NaYO2 (space group C2/c) by HSE06 => calculated largest eigenvalue gap in the neighborhood of the Fermi level 6.008 eV, calculated gap between the highest occupied and lowest unoccupied levels 6.008 eV
InSnSb (space group P3m1) by r2SCAN-L => electronic DOS in a window of about ±0.4 eV centered on the Fermi energy 0.398 states/eV per atom
Nb<sub>5</sub>PdSe<sub>8</sub> (space group P1), closely spaced impurity pair by r²SCAN => closest separation of the Pd atom pair 2.743 Å
MgZnO<sub>2</sub> (space group Cmmm), neutral Zn monovacancy (V<sub>Zn</sub>) (site 2 of 2), 24-atom simulation cell, with respect to the elemental phases by r2SCAN+D3(BJ)-ATM => formation energy 4.8 eV
Ti3AlC (space group R-3m), Cd substituting for Ti, 1 in 21 by HSE06 => substitution energy 2.9 eV
YAlGeO<sub>5</sub> (space group Pbam), Pb substituting for Al (Pb<sub>Al</sub>), 1 out of 4 by r²SCAN => lattice parameter a 7.382 Å, b 8.448 Å, lattice parameter c 5.771 Å, average bond length at the dopant site (6 nearest neighbors) 2.216 Å, ΔV/V (per-atom volumes) 6.262 %
hafnium disilicide (HfSi<sub>2</sub>), (0001)-oriented slab, thickness ~11 Å, Nb replacing the outermost Hf atoms by HSE06 => electronic DOS in a window of about ±0.2 eV centered on the Fermi energy 0.451 states/eV per atom
Ta<sub>3</sub>Se<sub>4</sub> (space group P6<sub>3</sub>/m), (0001)-oriented surface, film 8.5 angstroms in thickness by HSE06 (remark: doubtful: it includes the strain energy of another functional's geometry) => specific surface energy 1.1 J m⁻²